Ru_Cu in CuAl2(001) (θ phase, Al-terminated, site depth 3.5 Å) by rev-vdW-DF2 (remark: this method missed its lab check on pure metals) -> Ru-for-Cu substitution energy vs. solid ruthenium and copper -0.96 eV
Al-for-Ni substitution in amorphous Zr61Ni39, arithmetic mean over sites by RPBE on r2SCAN geometries (remark: not checked against measurements; a learned potential made the glass; only 2 sites gave a value) -> ΔE_sub, reference: bulk Al, bulk Ni -0.01 eV
Ni_Al in RhAl(110) (Al/Rh-terminated, site depth 2.2 Å) by r2SCAN+rVV10 on rescaled rev-vdW-DF2 geometries (remark: the same calculation in rev-vdW-DF2 missed its lab check on pure metals) -> formation energy of substitutional Ni with respect to elemental solid Al and ferromagnetic bulk Ni 2.50 eV, ΔE_seg (this site minus the equivalent site at 4.3 Å depth) 0.10 eV
Cl_Pd defect 4.5 Å below the Pd(111) surface by RPBE on rescaled rev-vdW-DF2 geometries (remark: the same calculation in rev-vdW-DF2 missed its lab check on pure metals) -> Cl-for-Pd substitutional energy with μ(Cl) = E(HCl, gas) − ½E(H2, gas) and μ(Pd) = E(solid Pd) per atom 2.55 eV
F_Co in CoSi2(110) (Co/Si-terminated, site depth 1.9 Å), fluorine relaxes away from the ideal site by rev-vdW-DF2 (remark: this method missed its lab check on pure metals; metastable, as the impurity lies over 1 eV lower away from the site) -> energy to replace cobalt with fluorine, using ferromagnetic solid cobalt and gas-phase HF minus ½ H2 as reservoirs 2.49 eV, ΔE_seg (this site minus the equivalent site at 3.8 Å depth) 0.09 eV
Pt_Ti defect 4.0 Å beneath the Al-terminated (110) surface of Al3Ti by r2SCAN+rVV10 on rescaled rev-vdW-DF2 geometries (remark: the same calculation in rev-vdW-DF2 missed its lab check on pure metals) -> Pt-for-Ti substitution energy vs. solid platinum and titanium -0.30 eV
N_Si in TaSi2(10-12) (Si-terminated, top-plane site), nitrogen relaxes away from the ideal site by r2SCAN+rVV10 on rescaled rev-vdW-DF2 geometries (remark: the same calculation in rev-vdW-DF2 missed its lab check on pure metals) -> formation energy of substitutional N at the Si site relative to NH3(g) − 3/2 H2(g) and Si(s) 1.39 eV, ΔE_seg (this site minus the equivalent site at 4.2 Å depth) -1.79 eV
B in place of one Ni atom in the top plane of the ferromagnetic Ni(100) surface by r2SCAN+rVV10 on rescaled rev-vdW-DF2 geometries (remark: the same calculation in rev-vdW-DF2 missed its lab check on pure metals) -> B-for-Ni substitutional energy with μ(B) = E(BH3, gas) − (3/2)E(H2, gas) and μ(Ni) = E(FM bulk Ni) per atom -1.23 eV, ΔE_seg (this site minus the equivalent site at 5.2 Å depth) -0.95 eV